1. amorphous In-Ga-Zn-O (In:Ga:Zn = 4:2:3), O atom (of a hydroxyl; neighbours Zn at 1.89 Å (which has 4 O), Zn at 1.93 Å (4 O); H at 0.977 Å; 0.98 Å from the defect) at interstitial H (charge +1; as a hydroxyl; nearest metals Zn at 2.4 Å, Zn at 2.5 Å, Zn at 2.6 Å, In at 2.8 Å and In at 3.6 Å), smeared by 1 eV, energy axis anchored to the peak position measured for ZnO: r2SCAN with a full core hole (remark: such values missed their lab check; a learned potential made the glass; includes a lasting rearrangement of the glass) O K-edge onset energy (σ = 0.25 Mb) 533.61 eV, O K-edge XAS centroid (528–548 eV) 539.50 eV, energy position of peak 1 of 2 in the O K-edge X-ray absorption near-edge structure 537.9 eV, O K-edge XAS peak position (peak 2 of 2) 544.3 eV
2. one K atom on free-standing monolayer h-BN with a four-atom hole (one N and its three neighbours) whose 6 rim atoms each carry one H: HSE06+rVV10 on r2SCAN+rVV10 geometries (remark: not checked against measurements) penetration barrier through the sheet from the landing site 1.75 eV
3. the gas-phase reaction SrEt2 → SrHEt + C2H4: ωB97M(2)//PBE0-D3(BJ) (remark: not checked against measurements; the saddle lies below the separated products) one-step activation enthalpy at 298 K 80.5 kJ mol⁻¹
4. InGaZnO₄ in the amorphous state, O atom (bonded to 2 In, 1 Ga and 1 Zn; 3.47 Å from the defect) at an O vacancy (charge +2; the missing O was bonded to 1 In and 3 Zn; nearest metals Zn at 2.0 Å, Zn at 2.1 Å, In at 2.3 Å, Zn at 2.6 Å and In at 3.2 Å): HSE06 on r2SCAN geometries (remark: such values missed their lab check; a learned potential made the glass) ¹⁷O quadrupole coupling C_Q (eQV_zz/h) -1.55 MHz
5. 3C-SiC (space group F-43m), vacancy of C next to a vacancy of Si, 3C polytype, charge -1, spin 1/2, about Cs symmetry, nucleus: C with 4 Si at 1.88 to 1.91 Å, 2.94 Å from the atom with the most spin, mean of 2 alike: HSE06 A(¹³C) principal value (smallest in magnitude) 12.9 MHz, principal ¹³C hyperfine coupling constant of intermediate magnitude 13.0 MHz, principal ¹³C hyperfine coupling constant of largest magnitude 24.1 MHz, core polarisation term of the ¹³C isotropic HFCC -3.57 MHz
6. aqueous reaction of H₃PO₄ with TaO(OH)₂-NHTaO(OH)₂ (a model cluster for the oxidised surface of tantalum nitride) that breaks the Ta–N bond, extra explicit waters: 3, etchant: 1 M, path: new group binds to the metal first: ωB97M-V/C-PCM//B3LYP-D4 (remark: this method missed its lab check; includes the metal's uptake of water; the metal may hold too few waters; forms with a further bridge, which can be much lower, were left out) Gibbs free energy of the reactant complex relative to the separated reactants at 25 °C -105.0 kJ mol⁻¹, ΔG_TS1 relative to the sum of the isolated reactants (Ta–O bond making, T = 25 °C) -90.4 kJ mol⁻¹, ΔG(separated reactants → intermediate) at 25 °C, with the bond still intact and a new ligand other than water on the metal -148.7 kJ mol⁻¹, Gibbs free energy of TS2 (Ta–N bond cleavage) relative to the separated reactants at 25 °C -108.1 kJ mol⁻¹, ΔG of the product complex vs. separated reactants (25 °C) -195.1 kJ mol⁻¹
7. one nickel atom incorporated on the cobalt sublattice of CoAl at 2.1 Å below the Al/Co-terminated (110) face: rev-vdW-DF2 h_Ni above the clean-surface top atomic plane -2.13 Å, Ni offset from the lattice site 0.01 Å, d_min(Ni–Al) 2.46 Å, d_min(Ni–Co) 2.77 Å, Bader charge of the nickel atom -1.38 e, maximum atomic displacement d_max in the host 0.06 Å
8. Ag (111) surface, no adsorbates, etch step NF3(g) → F (on 3 Ag) + NF2 (near the surface, with no covalent bond to it) (NF3 breaking its N-F bond), periodic surface cell, 1.15 nm² in area: r2SCAN+rVV10 (remark: not checked against measurements) ΔE_ads before reaction (negative if bound) -0.21 eV